Simulation summary

orthorhombic Zn$_{2}$MgCaSe$_{4}$ (Amm2, #38) was studied in DD-RSH-CAM, where its theoretical electronic band gap equals 3.30 eV.